Formula	Case	Functional	Remark	Stable charge state at the VBM of In$_{0.5}$Ga$_{0.5}$As [e]	Favored charge state under n-type-limit conditions, E$_{F}$ = E$_{C}$ of In$_{0.5}$Ga$_{0.5}$As [e]
V_As–Cl pair near the Al$_{2}$O$_{3}$/In$_{0.5}$Ga$_{0.5}$As(001) heterointerface, cation-terminated substrate	interface 1 (cation-terminated upper (001) face of In$_{0.5}$Ga$_{0.5}$As under Al$_{2}$O$_{3}$), 2.0 Å into In$_{0.5}$Ga$_{0.5}$As	TASK	one site in one model; shallow levels aren't counted	2	0.00